DFT results

r2SCAN meta-GGA predicts that Se substituting for C (Se_C) in MAX-phase niobium gallium carbide (site fraction 1/8) has a lattice parameter a of 3.190 Å, a unit-cell parameter c of 13.59 Å, a ⟨dNN⟩ (dopant site, 6-fold coordination) of 2.427 Å and a volume change per atom of 3.633 %.
r2SCAN meta-GGA predicts that Pt substituting for Pd (Pt_Pd) (site 2 of 3) in Pd4 Zr3 in R-3, no. 148 (site fraction 1/16) has a lattice parameter a of 12.56 Å, a unit-cell parameter c of 5.552 Å, a ⟨dNN⟩ (dopant site, 8-fold coordination) of 2.871 Å and a volume change per atom of 0.011 %.
DFT (PBEsol) gives a slab cut parallel to the (10-10) plane of Al3 Rh1 Sc3 Sn2 (slab thickness of about 12 Å, surface indexed in the ordered cell) a lattice parameter a of 4.113 Å, a unit-cell parameter b of 6.937 Å, a nearest-neighbor distance averaged over all atoms of 2.674 Å and a geometric thickness (center to center of the outermost atoms) of 10.37 Å.
r2SCAN meta-GGA predicts that Co substituting for Pb (Co_Pb) in pyrite-type lead dioxide in Pa-3, no. 205 (site fraction 1/8) has a lattice parameter a of 5.277 Å, a ⟨dNN⟩ (dopant site, 6-fold coordination) of 1.934 Å and a volume change per atom of -4.952 %.